N-site-doped AlN (P63mc, [Te]/([Te]+[N]) = 6.25%, N_Te = 3.0×10²¹ cm⁻³), neutral dopants in a periodic supercell, undoped r2SCAN lattice parameters, without SOC / HSE06 on r2SCAN geometries (remark: not checked against measurements; the structure may be peculiar to so small a cell) / calculated mean energy of the third-lowest minority-spin impurity band in the gap (above the valence band edge): 4.79 eV / calculated bottom of the third-lowest minority-spin impurity band in the gap (above the valence band edge): 4.16 eV / calculated top of the third-lowest minority-spin impurity band in the gap (above the valence band edge): 5.06 eV / filling of the third-lowest minority-spin impurity band in the gap: 0.0 % / share on Te of the third-lowest minority-spin impurity band in the gap: 1 % / share on Te's neighbors of the third-lowest minority-spin impurity band in the gap: 42 %